- FePTe (space group P2_1/c): PET-OMat-S (machine-learned potential) lowest optical phonon frequency at Γ (imaginary shown as negative) 108.6 1/cm
- ZnAg5 (space group P4/mmm): GGA-PBEsol lowest optical phonon frequency at Γ (imaginary shown as negative) 61.36 1/cm, phonon-limited basal-plane resistivity at 300 K 3.111 μΩ-cm, phonon resistivity ρph parallel to c at T = 300 K 2.997 μΩ-cm, electron-phonon coupling constant λ 0.194, electronic MFP λe (T = 300 K) 31.36 nm
- Cu2GaSbSe4 (space group I-42m): LDA lowest optical phonon frequency at Γ (imaginary shown as negative) 28.93 1/cm
- Cs3ClI2 (space group P-3m1): r²SCAN lowest optical phonon frequency at Γ (imaginary shown as negative) 34.95 1/cm
- Mg2SiTe4 (space group I-42m): r2SCAN+D4 lowest optical phonon frequency at Γ (imaginary shown as negative) 47.84 1/cm, orientationally averaged electronic relative permittivity εr,∞ 5.818, long-wavelength index of refraction (isotropic average) 2.412, birefringence n∥ − n⊥ relative to the optic axis 0.006
- EuIO4Y2 (space group P4/mmm): MACE-MPA-0 (machine-learned potential) lowest optical phonon frequency at Γ (imaginary shown as negative) -29.21 1/cm
- La3InO (space group P4/mmm): GGA-PBEsol lowest optical phonon frequency at Γ (imaginary shown as negative) 68.57 1/cm, phonon-limited basal-plane resistivity at 300 K 30.46 μΩ-cm, phonon resistivity ρph parallel to c at T = 300 K 55.83 μΩ-cm, electron-phonon coupling constant λ 0.605, electronic MFP λe (T = 300 K) 4.064 nm
- La4Ni2Zn2BC (space group I4/mmm): GGA-PBEsol lowest optical phonon frequency at Γ (imaginary shown as negative) -27.06 1/cm